We ran r2SCAN on copper thiophosphate (Cu<sub>3</sub>PS<sub>4</sub>) (Pmn2<sub>1</sub>) and found that its average electron effective mass is 0.78 m_0.
We ran r2SCAN on RbBaAlF<sub>6</sub> (F-43m) and found that its net spin moment is 0.00 μB/atom.
When Y<sub>2</sub>CI<sub>2</sub> (P-3m1) (temperature: 300, bands: hse06, carriers: electrons, doping: 19) is calculated with r²SCAN's bands fitted to HSE06's (with spin-orbit coupling), the band gap used in the calculation (HSE06 with spin-orbit coupling) is 0.72 eV.
We ran PBEsol on LiBi<sub>6</sub>Te<sub>2</sub> (P-3m1) and found that its enthalpy of formation is -0.12 eV per atom.
When PbSnTa<sub>2</sub>S<sub>4</sub> (P-3m1) is calculated with linear response in PBEsol, the EPC constant λ is 0.35.
When Pb<sub>3</sub>I<sub>2</sub>Br<sub>4</sub> (P-3m1) is calculated with r²SCAN, of the electrons alone, at long wavelengths, the birefringence Δn is 0.302 and the refractive index is 2.203.
We ran r²SCAN+rVV10 on CdI<sub>3</sub> (Pmmn) and found that its density is 4.84 g/cm³, its decomposition energy (negative if stable) is 74 meV/atom, its E<sub>coh</sub> is 1.88 eV per atom and its density of states at the Fermi level is 0.11 per eV per atom.
When K<sub>4</sub>Zn<sub>4</sub>BiP<sub>3</sub> (Cm) is calculated with r²SCAN+rVV10, the enthalpy of formation is -0.49 eV per atom.